Computed values

crystal; case; functional; minimum Ru–Ru bond length [Å]; longest Ru–Ru bond length [Å]; ruthenium–carbon bond distance to the adsorbate [Å]
Ru(0001) (clean surface); "surface Ru atom (bonded to 9 Ru, and to C of the adsorbate; 0.1 Å above the adsorbate-free surface's top heavy atom; one of 2 alike) beside intact adsorbed benzotriazole, θ = 0.99 nm⁻²"; r²SCAN+rVV10; 2.61; 2.80; 2.23